Calculated properties

Calculations on LaCuNiGe2(100) [I-4m2, no. 119] (6.3 Å slab) with WC yield a work function Φ of 3.63 eV.
Calculations on Ni3Sn2(10-11) [R-3m, no. 166] (13.2 Å slab) with r2SCAN yield a work function Φ of 4.53 eV.
With HSE12s, we obtain for Pt6Ni5P(001) [Immm, no. 71] (11.5 Å slab) (remark: doubtful) a work function Φ of 4.94 eV.
With BEEF-vdW, we obtain for Co2Cu2Al(001) [I4/mmm, no. 139] (14.2 Å slab) a work function Φ of 4.70 eV.